DFT results

DFT-PBEsol predicts that Sr2AgZn [P4/mmm] has a θ_D^el of 206.3 K.